First-principles data

1. Pt3Ag2 (space group R-3m, #166), (10-11) facet, 7.2 Å thin film: vdW-DF-C09 work function Φ 5.2 eV
2. rock-salt tantalum carbide (space group Fm-3m, #225), Ir_Ta defect, 1/16 substitution: AM05 (remark: doubtful: it includes the strain energy of another functional's geometry) substitution energy E_sub 4.5 eV
3. TiAl7 (space group P2/m, #10), Zr_Ti defect, 1/4 substitution: PET-OMat-S (machine-learned potential) substitution energy E_sub 0.0 eV
4. K2NiF4-type dicalcium silicate, (100) facet, 3.6 Å thin film: DFT-r2SCAN conduction band minimum below the vacuum level 1.1 eV
5. HfZr3Sn2N2 (space group P3m1, #156), Zr_Hf⁰ defect, 32-site supercell, all Δμ = 0 relative to the elemental phases: DFT-HSE06 (remark: doubtful: it includes the strain energy of another functional's geometry) formation energy E_f -0.3 eV
6. CaZn (space group Pm-3m, #221), (110) facet, 20.4 Å thin film: DFT-HSE06 computed Eg 0.0 eV
7. Mn3Co (space group Fm-3m, #225), (110) facet, 6.0 Å thin film: DFT-PBEsol (remark: doubtful) work function Φ 4.9 eV
8. CdAl4SbAs2PSe (space group Pm, #6): DFT-r2SCAN reciprocal of the direction-averaged inverse hole effective mass 0.329 m_e, energy relative to the composition-weighted average of CdAl4SbAs3Se and CdAl4SbP3Se in their Pm forms -0.469 meV/atom